* NaSbS2, slab model of the (001) surface, thickness ≈ 11 Å: BEEF-vdW computed smallest direct gap 0.552 eV
* SnTiO3 (space group Pm), Bi substituting for Sn, 1 in 6: r2SCAN lattice parameter a 3.811 Å, b-axis length 3.817 Å, length of lattice vector c 4.549 Å, average distance from the dopant site to its 4 nearest neighbors 2.368 Å, change in cell volume per atom 0.122 %
* Pd2Pt9Ru (space group P4/mmm, tetragonal), Al_Pt (site 1 of 4), 1/18 substitution: PBEsol substitutional energy -2.4 eV
* In2Hf(010) (space group Cmmm, orthorhombic), 20.2 Å slab: PBEsol surface energy σ 1.3 J m⁻²
* PdPtFe2(110) (space group P4/mmm, tetragonal), 5.7 Å slab: PBEsol surface energy σ 2.4 J m⁻²
* Pd3Fr2Te4(110) (space group Fmmm, orthorhombic), 6.0 Å slab: r2SCAN+SOC (remark: doubtful: it includes the strain energy of another functional's geometry) surface energy σ 0.5 J m⁻²
* MoNbSSe3 (space group Pmm2, orthorhombic), neutral V_Nb (next to 6 Se), 24-atom cell, chemical potentials of the pure elements: rVV10 (remark: doubtful: the cell, or its vacuum, may be too small for this result) ΔE_f 4.3 eV
* Ag2Ba4N(010) (space group P21/m, monoclinic), 3.8 Å slab: r2SCAN (remark: doubtful: the cells may differ in a second way, such as a distortion that only some of them made, so their differences needn't come from the stated change) film thickness (nucleus to nucleus) 3.868 Å
* CoMo3 (space group Pm-3n, cubic), Ni_Co, 1/8 substitution: PBEsol density of electronic states g(E) within roughly 0.4 eV on either side of the Fermi level 1.136 states/eV per atom, near-E_F spin polarization -13.71 %, total spin moment m_s of the cell 8.43 μB, largest local spin magnetic moment μ_spin 0.905 μB
* Zn3HfMg2(101) (space group P4/mmm, tetragonal), 12.0 Å slab: HSE06 computed band gap 0.0 eV
* Zn2HgCd3S6 (space group P3m1, trigonal), N_S (site 5 of 6), 1/18 substitution: HSE06 computed largest E_g near the Fermi energy 1.795 eV, computed electronic gap between occupied and empty levels 0.000 eV
* MgZr3N (space group Pm-3m), neutral Mg-on-Zr antisite, 35-atom cell, from the pure elements: HSE06 (remark: doubtful: it includes the strain energy of another functional's geometry) ΔE_f 1.0 eV
* RhNi3Ge4 (space group Pm), neutral Ni vacancy (site 1 of 3), 32-atom cell, from the pure elements: rev-vdW-DF2 (remark: doubtful: it includes the strain energy of another functional's geometry) ΔE_f 1.3 eV
* AuY5Te4, slab model of the (001) surface, film thickness ~9 Å, plane indexed on the ordered lattice, Gd replacing the outermost Y atoms: HSE06 magnetic moment 2.5 μ_B/atom
* Sn2Pt9Hf (space group P4/mmm, tetragonal), neutral V_Pt (site 3 of 4), 24-atom cell, chemical potentials of the pure elements: PBEsol ΔE_f 1.1 eV
* ScZrTaO6 (space group P42nm), (100) surface, 7.2 Å film: PBEsol surface energy σ 1.2 J m⁻²